With PBE+D3(BJ), we obtain for GaAlAsSb (R3m) (+1.5% (0001) biaxial strain) (remark: doubtful: it includes the strain energy of another functional's geometry) a strain energy per atom of 1.619 meV per atom.
Calculations on SrMg$_2$N$_2$ (P$\bar{3}$m1) (biaxially strained by -3.6% in the (0001) plane, cell otherwise fixed) with MACE-MPA-0+D3(BJ) (machine-learned potential) yield a strain energy per atom of 34.58 meV per atom and an avg. in-plane stress (+ = tension) of -12.10 GPa.